Computed values

When a neutral missing fluorine atom in RhF3 [Fd-3m] (32-atom simulation cell) is calculated with LDA (remark: doubtful: the moment doesn't fit the electron count, so bands are partly filled on this k-mesh), the M_tot per cell is 0.539 μB and the largest atomic spin magnetic moment is 0.183 μB.
We ran optB88-vdW on barium replacing potassium (12-fold site) in K8Na3Tl13 [R-3m] (substitution level 1/8) (remark: doubtful: it includes the strain energy of another functional's geometry) and found that its energy of substitution is -0.5 eV.
When antimony replacing sulfur (site 3 of 3) in Hg5ZnS3Se3 [P3m1] (substitution level 1/9) is calculated with HSE06, the energy of substitution is 2.0 eV.
When BiSeI [P21/m] is calculated with LDA, the conduction-band effective mass is 0.21 mₑ.
When a (100) film of Ti2PtNi2 (about 10 Å thick (on the ordered crystal's own axes), with Pd for the outermost Ni) is calculated with HSE06, the workfunction is 3.9 eV.
We ran PBEsol on a neutral missing selenium atom (site 2 of 3) in a sheet of ordered In2SSe1.5Te0.5 (20-atom host supercell, chemical potentials taken from the elemental phases) and found that its ΔEf is 1.4 eV.
When ordered Sn2HgSeS0.5Te1.5 [Pm] is calculated with r2SCAN, the direction-averaged hole mass mh (harmonic mean) is 0.445 mₑ, the median optical transition energy E_med is 2.267 eV and the E_mix (ref. Sn4Hg2S3Te3 and Sn4Hg2Se3Te3, both Pm) is -1.587 meV atom⁻¹.
When a (100) film of YbCu2Si2 (thickness ≈ 8 Å, Au substituted for the outermost Cu) is calculated with r2SCAN, the workfunction is 4.4 eV.
When GdCoC2 [Cc] is calculated with HSE06, the largest atomic spin magnetic moment is 7.055 μB.
We ran r2SCAN on RbBaBr3(1 0 0) surface [Pmmn] (12.2 Å slab) and found that its computed smallest valence-to-conduction band gap at the same k-point is 4.673 eV.
We ran r2SCAN on Ti8In [I4/mmm] and found that its unit-cell parameter a is 8.940 Å, its lattice parameter c is 3.989 Å, its crystallographic density Dx is 5.186 g/cc, its mean NN distance is 2.842 Å and its minimum nearest-neighbour distance is 2.806 Å.
When bromine replacing tellurium (site 2 of 3) in ordered PbSe0.5Te0.5 [Pm] (substitution level 1/6) is calculated with PBEsol (remark: doubtful), the energy of substitution is -0.8 eV.
When iridium replacing cobalt in CaCoGa4 [P21/m] (substitution level 1/4) is calculated with WC, the near-Fermi-level density of states (DOS, window half-width ≈ 0.4 eV) is 0.499 states/eV per atom.
We ran MACE-MPA-0 (machine-learned potential) on silver replacing iridium in Mg3Ir2Cu [C2/m] (substitution level 1/8) and found that its energy of substitution is 0.1 eV.
When Mg2CdHgSeTe3 [Pm] is calculated with HSE06, the computed band gap Eg is 1.8 eV.
We ran N12 on MnGa2O4(1 1 0) surface [C2/m] (11.5 Å slab) (remark: not the ground state) and found that its largest atomic spin magnetic moment is 4.412 μB.
We ran r2SCAN on CrAsTe [P213] and found that its direction-averaged hole mass mh (harmonic mean) is 0.314 mₑ and its largest atomic spin magnetic moment is 3.150 μB.
We ran r2SCAN on Ag7Cu2(1 0 0) surface [P-1] (9.6 Å slab) (remark: doubtful: a label or description may not fit the structure that was computed) and found that its near-Fermi-level density of states (DOS, window half-width ≈ 0.2 eV) is 0.313 states/eV per atom.
We ran r2SCAN+D3(BJ)-ATM on BaCaSi(0 1 0) surface [Pnma] (10.0 Å slab) and found that its computed band gap Eg is 0.6 eV.
We ran PET-OMat-S (machine-learned potential) on FePdNi4(1 0 0) surface [C2/m] (3.8 Å slab) and found that its γ_surf is 2.2 J m-2.
When Zr2N(0 0 1) surface [I41/amd] (11.9 Å slab) is calculated with vdW-DF, the near-Fermi-level density of states (DOS, window half-width ≈ 0.2 eV) is 0.536 states/eV per atom.
When Ti3Mo2Co(1 1 0) surface [P4/mmm] (8.7 Å slab) is calculated with PBEsol, the near-Fermi-level density of states (DOS, window half-width ≈ 0.2 eV) is 1.181 states/eV per atom and the largest atomic spin magnetic moment is 0.000 μB.
When RbGaP [C2/m] is calculated with HSE06, the computed band gap Eg is 1.0 eV.
When Ag4SiCO6 [Pm] is calculated with r2SCAN, the incompressibility is 88 GPa.